DFT results

bare Mo(110), reaction C3H9Si* + H2 → C3H10Si + H* at a full inhibitor layer of chlorotrimethylsilane (bound by SiMe3Cl → SiC3H9* + Cl*; 2.0 per nm²), 1.54 nm² cell by RPBE//r2SCAN+rVV10 (remark: r2SCAN+rVV10 missed its lab check on layers' densities and losses) → ΔE$_{rxn}$ (separated reactants → separated products) -0.91 eV